Formula, Symmetry, System, Functional, Mean density of states in a window of roughly ±0.4 eV centred on EF [states/eV per atom]
AgIn, P2/m, -, r²SCAN, 0.303
Nb8Ni2AlSi, P422, on the lattice of Nb8Ni2SnSi, GGA-PBEsol, 0.927